Computed values

Within r2SCAN meta-GGA, orthorhombic Ag<sub>5</sub>Cu<sub>4</sub> intermetallic in Fmm2, No. 42 is found to have a D(E) averaged from about 0.2 eV below to about 0.2 eV above E<sub>F</sub> of 0.252 states/eV per atom.